Computed values

1. reactant complex (RC) of the oxidative addition PtCl2(CO)(g) + NH3(g) → PtH(NH2)Cl2(CO)(g), singlet state: ωB97X-D3(BJ) entropy at 298 K and 1 bar relative to the separated reactants -146.6 J/(mol K), total Hirshfeld charge on the first reactant's atoms -0.30 e
2. Al-substituted SiGe (F-43m, 3.12% Al occupancy on the Ge site, 7.3×10²⁰ cm⁻³), ordered alloy supercell, periodic charge-neutral doping, pristine r2SCAN lattice constants, SOC not included: LAK on r²SCAN geometries (remark: the same calculation in HSE06 missed its lab check) computed change in the band gap (undoped host with as many holes in jellium) 0.015 eV, optical effective mass (undoped host with as many holes in jellium) 0.335 m_e, unscreened plasma energy (undoped host with as many holes in jellium) 1.74 eV